{"formula": "ZnH4C4O4", "sg": "C2", "xc": "r2SCAN", "VB1–VB2 splitting [eV]": 0.02}
{"formula": "NaVO(AsO4)", "sg": "P21/c", "xc": "r2SCAN+U", "⟨V_Bader⟩(Na) [Å3]": 8.3, "⟨V_Bader⟩(V) [Å3]": 7.1, "⟨V_Bader⟩(As) [Å3]": 7.5, "⟨V_Bader⟩(O) [Å3]": 14.3}
{"formula": "Mo2 Se2 Ta1 Te4", "sg": "R3m", "xc": "r2SCAN+rVV10", "formation energy [eV/atom]": -0.52}
{"formula": "C10H12MnN2O6", "sg": "C2/c", "xc": "HSE06", "computed band gap [eV]": 5.00}
{"formula": "Li1 Na1 S4 Sb2", "sg": "C2", "xc": "r2SCAN", "formation energy [eV/atom]": -0.78}
{"formula": "Hf2ZrRu3", "sg": "P-3m1", "xc": "r2SCAN", "imaginary part of the interband dielectric function at 0.5 eV": 22, "imaginary part of the interband dielectric function at 0.75 eV": 37, "imaginary part of the interband dielectric function at 1 eV": 26, "imaginary part of the interband dielectric function at 1.25 eV": 23, "imaginary part of the interband dielectric function at 1.5 eV": 22, "imaginary part of the interband dielectric function at 2 eV": 23}
{"formula": "Ge1 Te3 Tl1 Y1", "sg": "P2_1/m", "xc": "r2SCAN+rVV10", "6s orbital population per Tl atom (occupied states)": 1.9, "normalized first moment of the occupied Tl 6s projected density of states about the VBM [eV]": -4.91, "6p orbital population per Tl atom (occupied states)": 1.0, "4d orbital population per Y atom (occupied states)": 1.9, "4s orbital population per Ge atom (occupied states)": 1.7, "normalized first moment of the occupied Ge 4s projected density of states about the VBM [eV]": -7.62}
{"formula": "copper zinc germanide Cu6ZnGe", "sg": "P-6m2", "xc": "r2SCAN", "reflectance at 450 nm [%]": 60, "reflectance at 550 nm [%]": 62, "reflectance at 633 nm [%]": 77, "reflectance at 650 nm [%]": 78}
{"formula": "intermetallic Er2Ni2Ga", "sg": "Immm", "xc": "r2SCAN", "reflectance at 450 nm [%]": 52, "reflectance at 550 nm [%]": 53, "reflectance at 633 nm [%]": 55, "reflectance at 650 nm [%]": 56}
{"formula": "MgHf2Zr6", "sg": "P-6m2", "xc": "r2SCAN", "magnitude of e²qQ/h at the Hf site [MHz]": 995, "highest pure quadrupole resonance frequency of hafnium [MHz]": 213}
{"formula": "K1 P1 Pd1 S4", "sg": "P4_2/mnm", "xc": "r2SCAN+rVV10", "bulk modulus B0 [GPa]": 20}
{"formula": "strontium chromium selenide SrCr5Se8", "sg": "Cm", "xc": "r2SCAN", "C11 [GPa]": 75.7, "C12 [GPa]": 30.7, "C13 [GPa]": 42.8, "C22 [GPa]": 123, "C23 [GPa]": 37.0, "C33 [GPa]": 98.3}
{"formula": "molybdenum nitride Mo2N", "sg": "Pmm2", "xc": "r2SCAN", "minimum Mo–N interatomic distance [Å]": 2.08}
{"formula": "thallium yttrium neptunium selenide Tl4Y3NpSe8", "sg": "R-3m", "xc": "HSE06", "computed band gap [eV]": 1.82}
{"formula": "TaFe4Ir", "sg": "F-43m", "xc": "r2SCAN", "C11 [GPa]": 306, "C12 [GPa]": 158, "C44 [GPa]": 109}
{"formula": "intermetallic Ba4Pd", "sg": "C2/c", "xc": "r2SCAN+rVV10", "5p orbital population per Ba atom (occupied states)": 6.0, "occupied Ba 5p band centre relative to EF [eV]": -14.56, "4d orbital population per Pd atom (occupied states)": 9.7, "occupied Pd 4d band centre relative to EF [eV]": -3.15}